Simulation summary

Within r²SCAN+rVV10, Ga6YSb3Se6 [P6_3mc, no. 186] is found to have a formation energy of -0.7 eV/atom.
Within r2SCAN, Pt8Ce [R-3m, no. 166] is found to have a volume of 18 Å³/atom.
Interstitial H (H_{i}) in MoWS4 [P-6m2, no. 187] was studied in r²SCAN+rVV10, against HSE06's band edges, where its defect's donor level, below the conduction-band bottom equals 0.48 eV, its defect's deepest level, from the nearer band edge equals 0.48 eV and its formation energy of interstitial H⁺ at the valence-band top equals 1.44 eV.
Sn2PdCdO6 [Cmmm, no. 65] (gap: HSE06, wavelength: 589, thickness: 500) was studied in r²SCAN+rVV10 with independent particles and HSE06's gap, at long wavelengths, where its long-wave refractive index by independent particles equals 2.13 and its long-wave birefringence by independent particles equals 0.060.
Interstitial H (H_{i}) in Cd3MgLi6Sb2O12 [P2, no. 3] was studied in the study of a defect in DD-RSH-CAM (with r²SCAN's lattice and size correction), where its formation energy of interstitial H⁺ at the valence-band top, from H2 gas, by DD-RSH-CAM equals -2.94 eV.
Within HSE06, Zn2Cd7S8Cl2 [P-4m2, no. 115] is found to have a calculated least direct gap of 2.49 eV.
HgBe7Po6Te2 [C2, no. 5] was studied in r2SCAN, where its density equals 7.08 g/cm³ and its cohesive energy equals 2.97 eV/atom.
Within HSE06, AlGaZnGeN4 [P2_1, no. 4] is found to have a calculated band gap of 3.5 eV.